DFT results

Within r²SCAN, MoTa$_{4}$Si$_{3}$ [Cmmm] (P = 2 GPa) is found to have a mean atomic volume of 16 Å^3/atom.

Within r2SCAN+rVV10, TlCrO2Cl2 [Pmm2] (spins alternating (010) planes) is found to have a mean atomic volume of 18 Å^3/atom.